With r²SCAN, we obtain for a freestanding 0.63 nm thick membrane with (110) surface orientation, made of RuAl [Pm3̄m, No. 221] (3 atomic layers thick, top surface covered by an ordered fluorine overlayer at 7.9 atoms nm⁻²) an adsorption height of F relative to the highest film atom of 1.28 Å and a closest contact distance from adsorbed fluorine to any aluminum atom of 1.97 Å. Calculations on a free-standing 0.69 nm thick (111) film of Al [Fm-3m] (3 atomic layers, with 7.3 F atoms/nm² adsorbed in an ordered layer on the top face) with r²SCAN (remark: partly reconstructed from the ideal cut) yield an adsorption height of F relative to the highest film atom of 1.24 Å and a closest contact distance from adsorbed fluorine to any aluminum atom of 1.87 Å. Calculations on a freestanding 0.84 nm thick membrane with (101̄0) surface orientation, made of MoP [P6̄m2, No. 187] (6-atomic-layer slab, asymmetric termination, ordered F adsorption on the P-terminated top side at a coverage of 9.7 × 10¹⁴ atoms/cm²) with r²SCAN yield an adsorption height of F relative to the highest film atom of 1.59 Å and a closest contact distance from adsorbed fluorine to any phosphorus atom of 1.59 Å.